Task: estimate the DFT-PBE result for the (11-20) facet of ordered PbS0.5Se0.5 [R-3m, No. 166] (4.2 Å thick) (remark: doubtful: it includes the strain energy of another functional's geometry).
Answer: surface energy 0.2 J m⁻²